* NaLiBe₂P₂ (space group P3̄m1, trigonal): PBEsol hole mass (harmonic mean over directions) 0.448 m_e, shear modulus (Hill average) 42.98 GPa, Young's modulus (Hill average) 102.4 GPa, elastic constant C11 198.8 GPa, elastic constant C12 45.56 GPa
* InGaAlAs3 (space group Cc): r2SCAN hole mass (harmonic mean over directions) 0.158 m_e
* K₂GaO₂F (space group P3̄m1, trigonal): BEEF-vdW (remark: doubtful) hole mass (harmonic mean over directions) 5.357 m_e
* Zn₂Mg₂SeTe₃ (space group R3m, rhombohedral): r2SCAN hole mass (harmonic mean over directions) 0.320 m_e
* HgBe₄STe₄ (space group R3m, rhombohedral): SOGGA (remark: doubtful: the gap is so narrow that the bands may be inverted) hole mass (harmonic mean over directions) 0.286 m_e
* Ba2SrCaSe4 (space group P2/m): PBEsol hole mass (harmonic mean over directions) 0.442 m_e, shear modulus (Hill average) 25.88 GPa, Young's modulus (Hill average) 64.86 GPa, Poisson's ratio (Hill average) 0.253, longitudinal speed of sound in a polycrystal 4.047 km/s
* distrontium silicate (space group P2₁/m, monoclinic): r²SCAN+rVV10 (remark: doubtful) hole mass (harmonic mean over directions) 3.285 m_e
* MgZn₅Te₆ (space group P3m1, trigonal): PBEsol+U hole mass (harmonic mean over directions) 0.309 m_e